DFT results

| formula | space group | case | functional | remark | result |
|---|---|---|---|---|---|
| GaAlIn2N3As | Cm | - | PET-OMat-S (machine-learned potential) | without LO-TO splitting | ω_max(Γ) 625 1/cm |
| In8SeSTe6 | Cmm2 | +3% uniaxial strain along [010], other dimensions held | hybrid DFT (HSE06) | - | calculated direct gap Eg,dir 0.494 eV |
| ZrSnO3 | R3m | - | SevenNet-l3i5 (machine-learned potential) | - | bulk modulus B 109 GPa |
| CdHg4STe4 | Imm2 | - | MACE-MPA-0+D3(BJ) (machine-learned potential) | - | lowest zone-center optical phonon frequency (negative if imaginary) 19.09 1/cm |
| NiAs-type SnPt | - | uniaxial ε_[11-20] = -3%, ε⊥ = 0 | DFT-PBEsol | without LO-TO splitting | ω_max(Γ) 196 1/cm |
| RbOs2S6 | Fd-3m | - | PET-OMat-S (machine-learned potential) | without LO-TO splitting | ω_max(Γ) 437 1/cm |
| ZnSnO2 | P4mm | - | DFT (LDA) | - | average electron effective mass 0.46 m₀ |
| Hf3SnPb2O9 | P4/mmm | - | MACE-MPA-0 (machine-learned potential) | - | lowest zone-center optical phonon frequency (negative if imaginary) -138.3 1/cm |